[DFT (PBEsol)] O at the bcc Mo Σ19(116)[1-10] STGB, solute coverage 1.63 atoms/nm² (remark: the same calculation in r2SCAN missed its lab check): segregation energy from its most stable site in bulk Mo (negative if bound) (most stable site) = -2.64 eV